Simulation summary

crystal	system	functional	nearest-neighbor Ru-Ga distance (charge state 0) [Å]
zinc-blende GaSb	Ru_i center	HSE06	2.60